DFT results

formula, symmetry, theory, remark, directional harmonic mean hole mass ⟨1/mh*⟩⁻¹ [mₑ]
AlIn₂N₆Sc₃, "C2/m, monoclinic", PBEsol, doubtful, 0.696